formula; space group; case; functional; remark; result
MgCoFe4O8; R3m, No. 160; -; DFT-HSE06; -; "electronic permittivity 4.96; refractive index 2.23; birefringence 0.070; reflectance below the gap 0.145; electronic polarisability 20.2 Å³ per formula unit"
CdGaON; Pca2_1, No. 29; -; r2SCAN + spin-orbit coupling; The undoped crystal's own electrons and holes change the coefficient by 10 μV/K or more up to 10¹⁸ per cm³ at 900 K, and the second set's often at heavier doping and lower temperature too. Those values hang on the gap, and on giving electrons and holes the same relaxation time. r2SCAN usually makes a gap too narrow. HSE06 gives these bands a gap of 1.64 eV; "undoped Seebeck coefficient with scattering by density of states (600 K) -693 μV/K; undoped Seebeck coefficient with scattering by density of states (900 K) -449 μV/K"
Cd2OSe; Pnma, No. 62; -; DFT-r2SCAN; -; "vibrational free energy (50 K) 31 meV/atom; vibrational free energy (100 K) 25 meV/atom; vibrational free energy (200 K) 1 meV/atom; vibrational free energy (298 K) -33 meV/atom; vibrational free energy (600 K) -181 meV/atom; vibrational free energy (1000 K) -435 meV/atom"
CaMoO4; I4_1/amd, No. 141; hole-type charge carriers; r2SCAN + spin-orbit coupling; The holes are so heavy that they may hop rather than move in bands, which the calculation assumes; "highest power factor over relaxation time (300 K) 20 ×10¹⁰ W/(m K² s); highest power factor over relaxation time (600 K) 34 ×10¹⁰ W/(m K² s); highest power factor over relaxation time (900 K) 38 ×10¹⁰ W/(m K² s)"